{"formula": "Os", "sg": "Fm-3m", "xc": "DFT-r2SCAN", "formation energy [eV per atom]": 0.2}
{"formula": "La3SnN2 (lanthanum tin nitride)", "sg": "No. 194", "xc": "DFT-r2SCAN", "formation energy [eV per atom]": -1.3}
{"formula": "BaCu2Ga2", "sg": "C2/m", "xc": "DFT-r2SCAN", "formation energy [eV per atom]": -0.3}
{"formula": "SrMg24Zn7S32 (strontium magnesium zinc sulfide)", "sg": "No. 215", "xc": "r²SCANh", "formation energy [eV per atom]": -1.5}
{"formula": "BaLaCuSe3 (barium lanthanum copper selenide)", "sg": "No. 62", "xc": "DFT-r2SCAN", "formation energy [eV per atom]": -1.9}
{"formula": "GeSiS4", "sg": "I222", "xc": "DFT-HSE06", "formation energy [eV per atom]": -0.6}
{"formula": "Er-Rh-In compound Er3Rh2In3", "sg": "No. 189", "xc": "DFT-r2SCAN", "formation energy [eV per atom]": -0.8}
{"formula": "HgIn4Te2Se", "sg": "P2/m", "xc": "r²SCAN+rVV10", "formation energy [eV per atom]": -0.3}
{"formula": "Y-Zn compound Y2Zn3", "sg": "No. 65", "xc": "DFT-r2SCAN", "formation energy [eV per atom]": -0.4}
{"formula": "Co11Ga24P (cobalt gallium phosphide)", "sg": "No. 139", "xc": "DFT-r2SCAN", "formation energy [eV per atom]": -0.1}
{"formula": "Y-Al-Sn compound Y5Al2Sn", "sg": "No. 140", "xc": "r²SCAN+rVV10", "formation energy [eV per atom]": -0.6}
{"formula": "Sc4TaN5 (scandium tantalum nitride)", "sg": "No. 12", "xc": "r²SCAN+rVV10", "formation energy [eV per atom]": -2.1}
{"formula": "Y-Mg compound Y3Mg", "sg": "No. 194", "xc": "DFT-r2SCAN", "formation energy [eV per atom]": 0.0}
{"formula": "BaCu2SnS4 (barium copper tin sulfide)", "sg": "No. 152", "xc": "r²SCAN+rVV10", "formation energy [eV per atom]": -1.0}
{"formula": "PbMg15W8O40 (lead magnesium tungsten oxide)", "sg": "No. 8", "xc": "r²SCANh", "formation energy [eV per atom]": -2.6}
{"formula": "GaAl7N8 (gallium aluminum nitride)", "sg": "No. 8", "xc": "DFT-r2SCAN", "formation energy [eV per atom]": -1.5}
{"formula": "Sc4GeTe4", "sg": "No. 12", "xc": "r²SCAN+rVV10", "formation energy [eV per atom]": -1.3}
{"formula": "Ga7Si8AsO28", "sg": "No. 1", "xc": "DFT-r2SCAN", "formation energy [eV per atom]": -2.5}
{"formula": "Mn4CaSr7Sb4O24", "sg": "No. 82", "xc": "DFT-HSE06", "formation energy [eV per atom]": -2.3}
{"formula": "La2PdO4 (lanthanum palladium oxide)", "sg": "No. 64", "xc": "DFT-r2SCAN", "formation energy [eV per atom]": -2.9}
{"formula": "MgRuGe", "sg": "Pnma", "xc": "r²SCAN+rVV10", "formation energy [eV per atom]": -0.3}
{"formula": "Sr5CuNb36O96 (strontium copper niobium oxide)", "sg": "No. 1", "xc": "DFT-r2SCAN", "formation energy [eV per atom]": -2.9}
{"formula": "Rb2Ag2ZrS4", "sg": "C222", "xc": "r²SCAN+rVV10", "formation energy [eV per atom]": -1.2}
{"formula": "Li2HfO3", "sg": "C2/c", "xc": "r²SCAN+rVV10", "formation energy [eV per atom]": -3.0, "measured": "formation enthalpy -1774 kJ/mol, or -3.0644 eV/atom (monoclinic, 298 K)"}